First-principles data

Formula  Symmetry  Case  Method  Result
Mg₄SbBr₅  C2/m  -  r2SCAN+rVV10  calculated Kane energy of the transition across the least direct gap 0.36 eV
K7Nb6SbO21  Cm  no spin  r2SCAN  density 4.76 g/cm³; cohesive energy 5.68 eV/atom
MgGa₂Te₄  I4̄  -  rev-vdW-DF2  volume 32 Å³/atom
HfZrRu₂H₆  Amm2  -  r2SCAN  density 9.10 g/cm³; energy above competing phases 0 meV/atom; cohesive energy 4.30 eV/atom; states at Fermi level 0.21 per eV per atom
Ga(NH3)F3  Aem2  -  the Bethe-Salpeter equation (on r2SCAN's bands)  total oscillator strength of the first bright exciton 0.37 per nm³; height of the lowest singlet exciton above the lowest triplet 570.2 meV; best-polarised oscillator strength of the first bright exciton 1.1 per nm³; binding energy of the lowest singlet exciton by the Bethe-Salpeter equation 1.122 eV; height of the first bright exciton above the lowest singlet 0.000 meV
NaVWO6  R3  -  PBE  formation energy -2.2 eV/atom
LiMgIn₄  P4/mmm  -  r2SCAN  formation energy -0.2 eV/atom
CuScTe₂  P6₃mc  -  HSE06  calculated band gap 0.9 eV
TlHCO₂  C2/c  -  HSE06  calculated least direct gap 4.35 eV
SrNb₂O₅  I4₁/amd  wavelength: 633, thickness: 10  PBEsol, from the optical spectrum  plasma energy of the free electrons 4.34 eV
RaCa₂F₆  Immm  -  HSE06  electronic permittivity 2.18; lowest optical vibration 95 cm⁻¹; top vibration frequency 414 cm⁻¹
Cs₂Cd₂W₃O₁₂  P3  -  r2SCAN  formation energy -2.1 eV/atom
CdSbS₃  P1̄  -  HSE06  calculated band gap 1.6 eV
NaRuAs  P4/nmm  -  r2SCAN  density 5.78 g/cm³; energy above competing phases -69 meV/atom; cohesive energy 3.91 eV/atom; states at Fermi level 0.26 per eV per atom
K₅H₂  R3̄m  -  r2SCAN+rVV10  density 1.13 g/cm³; energy above competing phases 59 meV/atom; cohesive energy 1.44 eV/atom; states at Fermi level 0.33 per eV per atom
TbTaRu₂  Fm3̄m  temperature: 300  a constant relaxation time in r2SCAN with spin-orbit coupling  Seebeck coefficient without doping at 300 K -4 μV/K
RbCaI₃  Pnma  -  r2SCAN+rVV10  hole mass in the heaviest direction 4.18 mₑ; holes' distance to the next band at their edge 0.08 eV; electrons' least distance to the next band, among the states near their edge 0.00 eV; holes' least distance to the next band, among the states near their edge 0.00 eV; distance from the electrons' edge to the other spin's 0.00 eV; distance from the holes' edge to the other spin's 0.00 eV
CdZnGeS₄  I4̄  -  HSE06  calculated least direct gap 3.04 eV; density 3.96 g/cm³; energy above competing phases 23 meV/atom
Li₂GeO₃  Cmc2₁  -  r2SCAN  mean electron effective mass 0.54 m_e
NaRh₃Ga₂  P6/mmm  -  r2SCAN  net magnetic moment 0.0 μB/atom
K₃PdH₃  P4/mmm  -  r2SCAN  electronic permittivity by r2SCAN 4.22
Na₂LiAlH₆  Fm3̄m  -  r2SCAN  volume 10 Å³/atom
MgGa₂Ge₂O₈  P2₁/c  -  HSE06  calculated least direct gap 4.98 eV; density 4.35 g/cm³
Na₂Zn(OH)₄  P2₁/c  -  r2SCAN  harmonic heat capacity per volume at 298 K by r2SCAN 2.80 MJ/(m³·K)